Calculated properties

| compound | case | method | remark | charge state with the lowest formation energy at every Fermi level in the In0.5Ga0.5As gap [e] |
|---|---|---|---|---|
| C on As's site with added H near the interface of Al2O3 on As-terminated In0.5Ga0.5As(001) | 3.8 Å into the In0.5Ga0.5As from interface 1, the upper As-terminated (001) face of In0.5Ga0.5As against Al2O3 | r2SCAN meta-GGA | one site in one model; shallow levels aren't counted | 0.00 |